Calculated properties

KCuO₂(100) surface (Cmcm), 11.2 Å slab
functional: HSE06
calculated direct band gap: 2.701 eV

ordered Ge₀.₁₂₅Si₀.₈₇₅ (Pmn2₁), neutral interstitial Si, 32 atoms per supercell
functional: r2SCANh
remark: doubtful
calculated energy separation between the highest filled and lowest empty states: 0.102 eV

BaSi₇P₁₀ (P1), Te on the P site (site 3 of 10), 1 out of 20
functional: SOGGA
remark: doubtful: it includes the strain energy of another functional's geometry
substitution energy E_sub: 1.1 eV

ordered W₀.₅Mo₀.₅S₀.₅Se₁.₅ (P2/m), two-dimensional crystal, 2 monolayers
functional: HSE06+D3
mean nearest-neighbor separation: 2.450 Å
thickness excluding van der Waals radii: 9.975 Å
average interlayer spacing: 6.570 Å

ZrMn₂P₂(100) surface (I4/mmm), 7.6 Å slab
functional: r2SCAN
remark: doubtful
work function: 4.5 eV

Mg4GaSn (P4/mmm), (101) surface, 15.2 Å film
functional: HSE06
calculated VBM–CBM gap: 0.0 eV

ordered FrAg₂CuTe₀.₅S₁.₅ (Cm)
functional: r2SCAN
cell volume per atom: 33 Å³/atom

Pb₄SnSSe₄(112̄0) surface (R3m), 8.5 Å slab
functional: PBEsol
surface formation energy: 0.3 J m⁻²

TiSnPtS₆ (Cm), two-dimensional crystal, 1-layer
functional: HSE06
EA: 5.0 eV

CsMg₂Zn₂As₃ (P4̄m2), neutral missing As atom (4-fold site), 32 atoms per supercell
functional: LDA
remark: doubtful
total spin magnetic moment of the cell: 0.332 μ_B
largest on-site spin moment: 0.086 μ_B

InGa₅P₆ (P4̄m2), neutral In antisite on the P site (site 1 of 3), 24 atoms per supercell
functional: r2SCAN
mean radial shift ⟨Δr⟩ of the defect's first neighbours (negative if inward): 0.192 Å
displacement d_max of the most displaced host atom: 0.204 Å

paratellurite (TeO₂), H on the O site, 1 out of 16
functional: r2SCAN+D3(BJ)
total spin magnetic moment of the cell: 1 μ_B
largest on-site spin moment: 0.128 μ_B